First-principles data

Hf2W2N3 (space group Imm2), -3% biaxial strain in the (010) plane / DFT (r2SCAN) / strain perpendicular to the (010) plane: 1.483 %
orthorhombic silver copper oxide AgCu2O4 (space group Imma, orthorhombic), -1% biaxial strain in the (010) plane / DFT (r2SCAN) / strain perpendicular to the (010) plane: 0.582 %